First-principles data

According to r²SCAN, layered hexagonal (held flat) AlN with Hf on 6.25% of the cation sites and compensating vacancies on 2.08% of the cation sites (clamped to the wurtzite phase's (0001) plane at -2% biaxial strain, one quasi-random Al44Hf3N48 cell) (remark: not checked against measurements) has an energy relative to the wurtzite film of 501.5 meV per formula unit. According to r²SCAN, layered hexagonal (held flat) AlN with Mg on 16.7% of the cation sites and Ti on 16.7% of the cation sites (clamped to the wurtzite phase's (0001) plane at +3% biaxial strain, one quasi-random Al32Mg8Ti8N48 cell) (remark: not checked against measurements) has an energy relative to the wurtzite film of 78.3 meV per formula unit. At the LDA level, planar-constrained hexagonal h-GaN with 16.7% of the cations replaced by Mg and 16.7% by Zr (epitaxially strained to the (0001) plane of the wurtzite phase at -2% biaxial strain, single Ga32Mg8Zr8N48 SQS) (remark: not checked against measurements) shows an energy relative to the wurtzite film of 443.2 meV per formula unit. At the r²SCAN level, planar-constrained hexagonal h-GaN with 8.33% of the cations replaced by Ca and 8.33% by Zr (epitaxially strained to the (0001) plane of the wurtzite phase at +2% biaxial strain, single Ga40Ca4Zr4N48 SQS) (remark: not checked against measurements) shows an energy relative to the wurtzite film of 346.6 meV per formula unit. According to HSE06 on r2SCAN+rVV10 geometries, planar-constrained hexagonal h-ZnO with 25% of the cations replaced by Cd (epitaxially strained to the (0001) plane of the wurtzite phase at +2% biaxial strain, single Zn36Cd12O48 SQS) (remark: not checked against measurements) has an energy relative to the wurtzite film of 174.4 meV per formula unit. At the GGA-PBEsol level, layered hexagonal (held flat) ZnO with Be on 25% of the cation sites (clamped to the wurtzite phase's (0001) plane at +3% biaxial strain, one quasi-random Zn36Be12O48 cell) (remark: not checked against measurements) shows an energy relative to the wurtzite film of 157.8 meV per formula unit.